HfTiGe2Si2 (space group C2), (100) surface, 8.8 Å film; r2SCAN (remark: doubtful: it includes the strain energy of another functional's geometry); surface formation energy 1.56 J/m2
cubic niobium carbide (NbC) (space group No. 216), (110) slab, 5.1 Å slab; PBEsol; mean density of states in a window of roughly ±0.2 eV centred on E_F 0.568 states/eV per atom